First-principles data

reaction Mo((CH3)3CN)2Cl2* + BH2* → Mo((CH3)3CN)2Cl* + BH2Cl* on Mo(110)
functional: r2SCAN+rVV10//rev-vdW-DF2
remark: the same calculation in rev-vdW-DF2 missed its lab check
transition-state energy relative to the separately adsorbed reactants: 1.02 eV

C6H6(a) + O(a) → cyclo[CCHCHCHCHCH](a) + OH(a) step on the Rh(111) slab
functional: r2SCAN+rVV10//rev-vdW-DF2
remark: the same calculation in rev-vdW-DF2 missed its lab check; the slab's lower magnetic state isn't used
transition-state energy relative to the separately adsorbed reactants: 1.81 eV

reaction H2* + Br* → HBr* + H* on Si-terminated C49-TiSi2(021) (axes a < c < b)
functional: r2SCAN+rVV10//rev-vdW-DF2
remark: the same calculation in rev-vdW-DF2 missed its lab check
transition-state energy relative to the separately adsorbed reactants: 1.47 eV

*CH2CHCH2 + *O → *CH2CCH2 + *OH on Ir(111)
functional: rev-vdW-DF2
remark: this method missed its lab check
transition-state energy relative to the separately adsorbed reactants: 1.39 eV

reaction Ru(acac)* + O* → Ru(CH3C(O)CHC(CH2)O)* + OH* on Ru(10-11), acac: acetylacetonate
functional: rev-vdW-DF2
remark: this method missed its lab check; close to its periodic image, so may depend on the cell's size; the barrier may be too low, as DFT didn't follow the whole path
transition-state energy relative to the separately adsorbed reactants: 1.14 eV

reaction MoF5* + SiCl3* → MoF4* + SiCl3F* on Si-terminated hexagonal MoSi2(10-11)
functional: RPBE//rev-vdW-DF2
remark: the surface itself rearranges; further bonds break past the saddle
transition-state energy relative to the separately adsorbed reactants: 1.32 eV

reaction of adsorbed RhH with adsorbed H to give adsorbed Rh and adsorbed H2 on Al/Rh-terminated RhAl(110)
functional: r2SCAN+rVV10//rev-vdW-DF2
remark: the same calculation in rev-vdW-DF2 missed its lab check; only an estimate, as no saddle converged
transition-state energy relative to the separately adsorbed reactants: 1.32 eV

the reaction CH3C(C)CH3* + O* → CH3C(C)CH2* + OH* on W(110)
functional: optB88-vdW//rev-vdW-DF2
remark: the same calculation in rev-vdW-DF2 missed its lab check
transition-state energy relative to the separately adsorbed reactants: 1.32 eV

elementary step MoOCl4(ads) + H(ads) → MoOCl3(ads) + HCl(ads) on the Si-terminated (110) surface of Mo5Si3
functional: optB88-vdW//rev-vdW-DF2
remark: the same calculation in rev-vdW-DF2 missed its lab check
transition-state energy relative to the separately adsorbed reactants: 2.09 eV